{"formula": "copper", "sg": "Fm3̄m, No. 225", "case": "periodically ordered alloy containing 1 Y_Cu per 16 Cu lattice sites, neutral Cu₁₅Y cell, space group Im-3m", "xc": "r2SCAN", "remark": "good to about 1 Å³", "misfit volume per Y solute atom with respect to the pure host [Å^3]": 17.3}